First-principles data

Compound, Symmetry, Theory, Remark, Enthalpy of formation [eV per atom], experimental value
RuMo2TiN2, "Imm2, #44", LDA, doubtful: it includes the strain energy of another functional's geometry, -0.73, -
Al2GaP2As, "I-4m2, #119", mBEEF, -, -0.63, -
AgNa3I3Br, "Pm-3m, #221", LDA, doubtful: it includes the strain energy of another functional's geometry, -1.27, -
ZnCu3Sc2Mg2, "P-4m2, #115", HSE06, -, -0.23, -
Al2B2P3Sb, "R3m, #160", r2SCAN, -, -0.24, -
CdSn3SSe3, "R3m, #160", vdW-DF2, doubtful: the cell's symmetry or starting geometry may have kept it from a lower structure, -0.51, -
xenotime YPO4, -, WC, doubtful: it includes the strain energy of another functional's geometry, -3.08, -
RhSr2, "Fm-3m, #225", TM, -, 0.06, -
AlIn4P5, "R3m, #160", r2SCAN, -, -0.43, -
Cu2AlIr, "P4mm, #99", PBEsol, -, -0.30, -
NiHg, "Pm-3m, #221", RPA@PBEsol, doubtful: it includes the strain energy of another functional's geometry, 0.13, -
MgZnSeTe, Cc, HSE06, -, -0.97, -
ZnRbNaS2, "P3m1, #156", BEEF-vdW, -, -0.92, -
LaN, "I-43m, #217", r2SCAN, -, -1.29, LaN (Fm-3m): formation enthalpy -71 kcal/mol (298 K)
Ti2BiNaO6, "Imm2, #44", MACE-MPA-0 (machine-learned potential), -, -2.56, -
V4WC4, I4/m, PBEsol, -, -0.51, -
Zr6GaSi, Pm-3, PET-OMat-S (machine-learned potential), -, -0.32, -
InHOS, P21/m, MACE-MPA-0 (machine-learned potential), -, -1.08, -
Al2InNP2, "Cm, #8", SevenNet-0 (machine-learned potential), -, -0.49, -
Rb2AuI, R-3m, HSE06, -, -0.95, -
IrMnBr6, "R-3, #148", HSE06, doubtful, -0.63, -
InScF4, "C2/c, #15", PET-MAD-S 1.6 (machine-learned potential), -, -3.47, -
Co2ZrAs2, "I4/mmm, #139", LDA, doubtful: it includes the strain energy of another functional's geometry, -0.54, -
TaHfN, "Cmmm, #65", r²SCAN+SOC, -, -1.11, -
In3GaP3Sb, Pm, r²SCAN+SOC, -, -0.30, -
HgSrBaP2, "Cmc21, #36", HSE06, doubtful: it includes the strain energy of another functional's geometry, -0.95, -
SnZnPbS3, "P3m1, #156", HSE06, doubtful: it includes the strain energy of another functional's geometry, -0.44, -
ZnGdAsO, "R-3m, #166", r2SCAN, doubtful: it includes the strain energy of another functional's geometry, -2.01, -
In5AsSb4, "I-4m2, #119", r2SCAN, -, -0.26, -
AuCaBaAs, "F-43m, #216", PBEsol, -, -0.89, -
Mn2Al2Ge, P-3m1, r2SCAN, -, -0.13, -
Al4CaO7, "C2/c, #15", HSE06, -, -3.17, formation enthalpy -4025.8 kJ/mol (298 K)